1. MgPt2Zn2Ga2 [R-3m, No. 166], neutral interstitial H (H_{i}), 28-atom cell, from the pure elements: HSE06 hybrid DFT (remark: doubtful: it includes the strain energy of another functional's geometry) formation energy E_f 0.83 eV